Compound, Symmetry, Case, Theory, Remark, Result, experimental value
Au5In2Ge2, #12, -, r²SCAN, -, number of 5d electrons per gold atom in filled states 9.6; EF-referenced center of mass of the occupied Au 5d partial DOS -5.01 eV; number of 5s electrons per indium atom in filled states 1.3; EF-referenced center of mass of the occupied In 5s partial DOS -5.71 eV; number of 5p electrons per indium atom in filled states 2.1; EF-referenced center of mass of the occupied In 5p partial DOS -4.09 eV, -
Mg4InSn4, #87, -, r²SCAN, -, formation enthalpy -0.01 eV per atom, -
La2Rh3ZnGa4, #115, -, r²SCAN, -, density of electronic states at εF 0.70 per eV per atom, -
CdAu2F8, P4/mcc, -, r2SCAN with spin–orbit coupling, -, VB spin splitting 0.00 meV; spin-splitting parameter α of the valence band 0.00 eV Å; conduction-band spin splitting 0.00 meV; conduction band spin splitting parameter αc 0.00 eV Å, -
SrCaZn2, Fm-3m, -, r²SCAN, -, R at λ = 450 nm 60 %; R at λ = 550 nm 61 %; R at λ = 633 nm 57 %; R at λ = 650 nm 55 %, -
As2Se3, R-3m, -, r2SCAN+rVV10, -, "calculated direct band gap deformation potential ∂Eg,dir/∂ln V 4.67 eV; bulk modulus (K) 34.4 GPa", As2Se3 (amorphous): bulk modulus = 14 GPa
TiPd8Al2, #71, -, r²SCAN, -, ε2^inter(3 eV) 15; ε2^inter(5 eV) 5.4, -
Co2IrPd, R-3m, -, r²SCAN, -, N(EF) including spin-orbit coupling 1.03 per eV per atom, -
Y2Rh5Al2Sn, #127, -, r²SCAN, -, formation enthalpy -0.92 eV per atom, -
Rb3CeSm3Se8, #166, -, r2SCAN+rVV10 shifted to the HSE06 gap, -, static index of refraction (electronic only) 2.27; high-frequency dielectric constant 5.15; refractive index at a wavelength of 589 nm 2.52; birefringence Δn at long wavelengths 0.206; double refraction for 589 nm light 0.382; threshold energy for direct absorption of 1 per micrometer 2.34 eV, -
cubic sodium tungsten bronze (NaWO3), -, -, r2SCAN+U, -, ⟨V_Bader⟩(Na) 8.6 Å^3; ⟨V_Bader⟩(W) 9.4 Å^3; ⟨V_Bader⟩(O) 13.6 Å^3, -
Ba3HfTa4O15, Pc, -, r²SCAN, -, mean net atomic charge of Ba from Bader analysis 1.63 e; mean net atomic charge of Hf from Bader analysis 2.72 e; mean net atomic charge of Ta from Bader analysis 3.04 e; mean net atomic charge of O from Bader analysis -1.32 e, -
YNi5Ge3, Pnma, -, r²SCAN, -, formation enthalpy -0.52 eV per atom, -
Fr2Zn2S3, C2/m, -, HSE06, -, calculated lowest direct bandgap 2.76 eV; calculated band gap including spin-orbit coupling 2.73 eV; calculated lowest direct energy gap with spin–orbit effects 2.73 eV, -
TlCuZrF7, #63, -, r2SCAN shifted to the HSE06 gap, -, refractive index at 589 nm for light polarized along a 1.63; refractive index for 589 nm light polarised parallel to the b-axis 1.59; refractive index n in the crystallographic c direction at λ = 589 nm 1.60, -
Cs3CeY2S6, #12, -, r2SCAN+rVV10, -, saturation magnetisation μ_0M_s 0.033 T, -
Na3Tl3CoBr8, #166, -, r2SCAN+U+rVV10 shifted to the HSE06 gap, -, static index of refraction (electronic only) 1.91; high-frequency dielectric constant 3.66; refractive index at a wavelength of 589 nm 1.97; birefringence Δn at long wavelengths 0.097; double refraction for 589 nm light 0.113; Abbe number 22, -
Mn2VSe6, #12, -, r2SCAN+rVV10, "metallic, and in good metals electrons carry most of the heat", ratio of bulk to shear moduli (K/G) 2.38; longitudinal speed of sound 3.20 km/s; sound velocity vT (shear mode) 1.66 km/s; Debye velocity 1.86 km/s; Debye temperature TD 199 K; lower limit of lattice thermal conductivity 0.47 W/mK, -
TiTa3Fe4, #123, -, r²SCAN, -, magnitude of the Ti spin magnetic moment with spin-orbit coupling 0.68 μB; magnitude of the Ta spin magnetic moment with spin-orbit coupling 0.32 μB; total ms (with SOC) 3.14 μB per formula unit, -
SrNi2Al3, Cmcm, -, r²SCAN, -, Drude plasma energy ħΩ_p 3.37 eV; Fermi-surface rms average of vF 4.19 ×10⁵ m/s; ρ0 × λ 20.0 ×10⁻¹⁶ Ω m²; minimum unscreened plasma frequency 3.27 eV; highest plasma frequency ωp in any direction 3.52 eV; ρλ along the most favorable axis 15.5 ×10⁻¹⁶ Ω m², -
Ba2Pt5Cu5, #47, -, r²SCAN, -, mean net atomic charge of Ba from Bader analysis 1.32 e; mean net atomic charge of Pt from Bader analysis -0.67 e; mean net atomic charge of Cu from Bader analysis 0.14 e, -
CuSn, Cmcm, 119Sn Mössbauer spectrum, r²SCAN, -, "δIS (Sn, rel. to CaSnO3 or SnO2) 2.27 mm/s; quadrupole splitting (QS) at the Sn site -0.42 mm/s; electric field gradient Vzz at Sn 4.58 ×10²¹ V/m²; η of the EFG at Sn 0.79", -
TaMnFeGe, F-43m, -, HSE06, -, calculated E_gap 1.30 eV, -
orthorhombic OsB2, Pmmn, -, r²SCAN, -, minimum B–B interatomic distance 1.82 Å; nearest-neighbour bond length d(Os–B) 2.17 Å, -
Ti6Sn2N, Fm-3m, -, r²SCAN, -, electric field gradient Vzz at Ti -7.58 ×10²¹ V/m²; η of the EFG at Ti 0.00; magnitude of CQ(Ti) 45.3 MHz; max. NQR freq. (Ti) 9.71 MHz; electric field gradient Vzz at Sn 0.02 ×10²¹ V/m²; electric field gradient Vzz at N -0.22 ×10²¹ V/m², -
CaMo2O(PO4)2, #62, -, HSE06, -, calculated lowest direct bandgap 2.85 eV, -
thiospinel ZnCo2S4, -, -, r²SCAN, -, shear modulus G 62.9 GPa; E 160 GPa; lateral contraction ratio ν 0.27; crystal density 4.70 g/cm³; bulk modulus (K) 117 GPa; universal elastic anisotropy index 0.21, -
BaCaPd2In2, #164, -, r²SCAN, -, mean net atomic charge of Ba from Bader analysis 1.27 e; mean net atomic charge of Ca from Bader analysis 1.35 e; mean net atomic charge of Pd from Bader analysis -1.16 e; mean net atomic charge of In from Bader analysis -0.15 e, -
lanthanum fluoride molybdate (LaMoO4F), #12, -, r²SCAN, -, nearest-neighbour bond length d(Mo–O) 1.74 Å; nearest-neighbour bond length d(La–F) 2.34 Å, -
Na3Sm2TbTe6, #12, -, r2SCAN+rVV10, 4f levels left out, E above hull 0.0 meV atom⁻¹; crystal density 5.64 g/cm³; formation energy E_f calculated with spin–orbit coupling (SOC) -1.564 eV per atom, -
GdMg3, Fm-3m, 155Gd Mössbauer spectrum, r²SCAN, -, Gd isomer shift relative to the SmPd3 source 0.42 mm/s; Gd quadrupole coupling constant -0.94 mm/s; electric field gradient Vzz at Gd -2.13 ×10²¹ V/m²; η of the EFG at Gd 0.00, -
Ti2NbC3, #62, -, r²SCAN, -, number of 3d electrons per titanium atom in filled states 2.7; number of 4d electrons per niobium atom in filled states 3.9; number of 2p electrons per carbon atom in filled states 3.3; EF-referenced center of mass of the occupied C 2p partial DOS -3.77 eV, -